DFT results

We ran mBEEF on Ca6Sn2NF (Fm-3m) and found that its calculated band gap is 0.5 eV.

We ran r2SCAN+D3(BJ) on Si2Sb2TeSe5 (P1) and found that its highest zone-centre vibration of the computed cell is 536.5 cm⁻¹ and its energy of mixing from SiSbTe3 and SiSbSe3 in the R-3 structure is 3.683 meV/atom.